{"compound": "monoclinic O2Zr", "system": "indium incorporated on the zirconium sublattice, M_tot = 1 μ_B at q = 0, M_tot = 0 μ_B at q = -1", "method": "HISS", "remark": "the same atoms are lower as another defect; the host also self-traps holes; such values missed their lab check", "vertical photoionization energy (hole release from charge 0) [eV]": 2.68}
{"compound": "ordered Hf0.5Zr0.5O2", "space_group": "Pc, monoclinic", "system": "gallium incorporated on the hafnium sublattice, M_tot = 0 μ_B at q = -1, M_tot = 1 μ_B at q = -2", "method": "HSE", "remark": "one charge is never the lowest (negative U); such energies were too low in their lab check", "vertical photoionization energy (electron release from charge -2) [eV]": 1.55}